Simulation summary

[r2SCAN] Mg3N4SrTi (No. 8), T = 300 K: lattice thermal conductivity = 8.9 W/(m K), isotopically pure lattice thermal conductivity = 9.1 W/(m K), lattice thermal conductivity in 100 nm grains = 6.0 W/(m K), lattice thermal diffusivity = 3.8 mm²/s, isochoric heat capacity = 2.32 MJ/(m³ K), heat capacity weighted anharmonic linewidth percent of frequency = 1.1
[r2SCAN] As4HgMgSi2 (No. 82), T = 600 K: lattice thermal conductivity = 1.6 W/(m K), isotopically pure lattice thermal conductivity = 1.6 W/(m K), lattice thermal conductivity in 100 nm grains = 1.1 W/(m K), lattice thermal diffusivity = 0.94 mm²/s, isochoric heat capacity = 1.70 MJ/(m³ K), heat capacity weighted anharmonic linewidth percent of frequency = 3.3
[r2SCAN] N3ScY2 (No. 164), T = 600 K: lattice thermal conductivity = 5.7 W/(m K), isotopically pure lattice thermal conductivity = 5.7 W/(m K), lattice thermal conductivity in 100 nm grains = 4.8 W/(m K), lattice thermal diffusivity = 2.0 mm²/s, isochoric heat capacity = 2.89 MJ/(m³ K), heat capacity weighted anharmonic linewidth percent of frequency = 5.0
[r2SCAN] IrO2F (Cc), at 300 K (remark: metallic, and in good metals electrons carry most of the heat; the lattice part leaves out scattering by electrons, so may be too high): lattice thermal conductivity (a) = 20 W/(m K), lattice thermal conductivity (b) = 18 W/(m K), lattice thermal conductivity (c) = 25 W/(m K)